Calculated properties

We ran r2SCAN on VPt8Ga2 in C2/m, No. 12 and found that its average Bader charge of V is 1.44 e, its average Bader charge of Pt is -0.42 e and its average Bader charge of Ga is 0.94 e. We ran r2SCAN on Ca2Cu4InSn3 in P-4m2, No. 115 and found that its average Bader charge of Ca is 1.42 e, its average Bader charge of Cu is -0.46 e, its average Bader charge of In is 0.01 e and its average Bader charge of Sn is -0.34 e. We ran r2SCAN on CaAgZn11 in C2/m, No. 12 and found that its average Bader charge of Ca is 1.36 e, its average Bader charge of Ag is -0.54 e and its average Bader charge of Zn is -0.07 e. We ran r2SCAN on ScAl2Ge in I4/mmm and found that its average Bader charge of Sc is 1.37 e, its average Bader charge of Al is -0.08 e and its average Bader charge of Ge is -1.22 e. We ran r2SCAN on Ba8Pd2Pt3 in C2/m, No. 12 and found that its average Bader charge of Ba is 1.03 e, its average Bader charge of Pd is -1.58 e and its average Bader charge of Pt is -1.71 e. We ran r2SCAN on Ti5Si3B in P6_3/mcm, No. 193 and found that its average Bader charge of Ti is 1.27 e, its average Bader charge of Si is -1.62 e and its average Bader charge of B is -1.50 e. When Sb2AsS4Cl in C2/m, No. 12 is calculated with r2SCAN+rVV10, the average Bader charge of Sb is 1.29 e, the average Bader charge of As is 1.02 e, the average Bader charge of S is -0.75 e and the average Bader charge of Cl is -0.59 e. When YRhZn in Pnma, No. 62 is calculated with r2SCAN, the average Bader charge of Y is 1.65 e, the average Bader charge of Rh is -1.53 e and the average Bader charge of Zn is -0.12 e. When Ir2CrAl in P4/mmm is calculated with r2SCAN, the average Bader charge of Ir is -1.66 e, the average Bader charge of Cr is 1.06 e and the average Bader charge of Al is 2.25 e. When ZrGa in Cmcm, No. 63 is calculated with r2SCAN, the average Bader charge of Zr is 1.36 e and the average Bader charge of Ga is -1.36 e. When CeNi2Al3 in P6/mmm, No. 191 is calculated with r2SCAN, the average Bader charge of Ce is 1.39 e, the average Bader charge of Ni is -1.95 e and the average Bader charge of Al is 0.84 e. When Cs2NaCrH6 in P-3m1, No. 164 is calculated with r2SCAN, the average Bader charge of Cs is 0.81 e, the average Bader charge of Na is 0.83 e, the average Bader charge of Cr is 1.23 e and the average Bader charge of H is -0.61 e. We ran r2SCAN+rVV10 on RuIrSb6 in C2/m, No. 12 and found that its average Bader charge of Ru is -0.50 e, its average Bader charge of Ir is -0.89 e and its average Bader charge of Sb is 0.23 e. When Ta2NbIn in P4/mmm is calculated with r2SCAN, the average Bader charge of Ta is 0.21 e, the average Bader charge of Nb is 0.19 e and the average Bader charge of In is -0.61 e. When BaPdAuGaSn in P4/nmm, No. 129 is calculated with r2SCAN, the average Bader charge of Ba is 1.31 e, the average Bader charge of Pd is -0.72 e, the average Bader charge of Au is -1.07 e, the average Bader charge of Ga is 0.30 e and the average Bader charge of Sn is 0.17 e. We ran r2SCAN on Sr3LaPd8 in R3m and found that its average Bader charge of Sr is 1.31 e, its average Bader charge of La is 1.47 e and its average Bader charge of Pd is -0.68 e.